DFT results

r²SCAN gives a Mg-on-Ti substitution in rutile titanium dioxide (in the q = -2 charge state) (remark: such values missed their lab check, which had only other elements) an initial-state Ti 2p binding-energy shift from the perfect crystal (mean over 2 atoms 2.9 Å from the defect's centre) of -0.21 eV and an initial-state Ti 2p binding-energy shift from the perfect crystal (mean over 3 atoms 3.5 Å from the defect's centre) of -0.12 eV.